First-principles data

Compound; Symmetry; Method; Result
Au4Cu3Li; I4/mmm, tetragonal; DFT-r2SCAN; formation energy per atom -0.18 eV atom⁻¹
HfPt; Pmma; DFT-HSE06; calculated VBM–CBM gap 0.00 eV